compound	symmetry	system	method	remark	WF [eV]	experimental value
AgCuSn	-	(001)-cut slab, about 13 Å thick, with Pd for the outermost Sn	PBEsol	-	4.94	-
orthorhombic W$_{2}$MoSi$_{6}$	C222, orthorhombic	(001)-oriented surface, 19.8 Å film	AM05	-	4.18	-
rhombohedral ZnSnCTe	R3m, rhombohedral	(11$\bar{2}$0)-oriented surface, 5.7 Å film	PBEsol	-	4.54	-
zinc-blende indium monobismuthide	-	(110)-oriented surface, 7.1 Å film	PBEsol	-	4.24	-
In	Im-3m	(110) surface, 16.2 Å film	PBE	-	3.91	In (tetragonal, I4/mmm): work function = 4.12 eV
Co	Fm-3m	(111) surface, 4.0 Å film	PBE	-	3.36	Co (fcc, Fm-3m): work function = 5 eV
rhombohedral Co$_{2}$Ni$_{2}$Cu	R$\bar{3}$m, rhombohedral	(10$\bar{1}$1)-oriented surface, 4.2 Å film	r2SCAN+rVV10	-	4.60	-
orthorhombic PtNiSi$_{2}$	Pmn2$_{1}$, orthorhombic	(100)-oriented surface, 3.5 Å film	r2SCAN+rVV10	-	4.64	-
CuAl2-type Zr$_{2}$Fe	-	(101)-oriented surface, 8.3 Å film	PBEsol	-	3.76	-
FeB-type TiSi	Pnma	(100) surface, 6.4 Å film	PBEsol	-	2.69	-
PdTa2S2Se4	-	sheet	HSE06	doubtful	5.39	-
Rb2NiTe2	Immm	(010) surface, 16.3 Å film	rev-vdW-DF2	-	3.63	-